Calculated properties

DFT (r2SCAN) run on tetragonal intermetallic Ni3Cu in I4/mmm finished: saturation magnetisation μ_0M_s = 0.52 T, spin polarization at the Fermi level = -63 %
DFT (r2SCAN) run on KLiAgF6 in C2 finished: saturation magnetisation μ_0M_s = 0.083 T